{"formula": "AsTeSe4", "sg": "#12", "xc": "r2SCAN+rVV10", "elastic tensor component C44 [GPa]": 26.4, "elastic tensor component C55 [GPa]": 11.3, "elastic tensor component C66 [GPa]": 6.4, "elastic tensor component C15 [GPa]": -0.7, "elastic tensor component C25 [GPa]": 1.4, "elastic tensor component C35 [GPa]": -12.2}
{"formula": "EuVO4", "sg": "I41/amd", "xc": "DFT-r2SCAN", "elastic tensor component C11 [GPa]": 225, "elastic tensor component C12 [GPa]": 37.7, "elastic tensor component C13 [GPa]": 78.3, "elastic tensor component C33 [GPa]": 305, "elastic tensor component C44 [GPa]": 43.1, "elastic tensor component C66 [GPa]": 13.1}